Calculated properties

missing O atom near the interface of noncrystalline Al$_2$O$_3$ with the β-Ga$_2$O$_3$($\bar{2}$01) surface, 0.8 Å into the β-Ga2O3 from interface 2, at a site bonded to 3 Ga by DFT-r2SCAN (remark: one site in one model; shallow levels aren't counted; includes a wider rearrangement of the stack) => stable charge with the Fermi level at the VBM of β-Ga2O3 2 e, stable charge with the Fermi level at the CBM of β-Ga2O3 0.00 e
missing O atom near the interface of noncrystalline SiO$_2$ with the β-Ga$_2$O$_3$($\bar{2}$01) surface, at a depth of 1.4 Å in amorphous SiO$_2$ from interface 1, 2-fold coordinated by Si by DFT-HSE06 (remark: one site in one model; shallow levels aren't counted) => stable charge with the Fermi level at the VBM of β-Ga2O3 2 e, stable charge with the Fermi level at the CBM of β-Ga2O3 0.00 e